{"formula": "Bi2Y8TeS5", "sg": "#71", "xc": "r2SCAN", "density ρ [g cm⁻³]": 5.900, "mean nearest-neighbour distance [Å]": 2.852, "unit-cell parameter a [Å]": 8.259, "length of lattice vector b [Å]": 8.269, "lattice constant c [Å]": 11.68, "avg. distance from Te to its 6 NNs [Å]": 2.911}
{"formula": "TaAu2Cu", "sg": "P4mm", "case": "(110) surface, 8.1 Å film", "xc": "r2SCAN", "mean nearest-neighbour distance [Å]": 2.672, "film thickness t from the outermost nuclear positions [Å]": 6.394, "shortest nearest-neighbor distance [Å]": 2.601}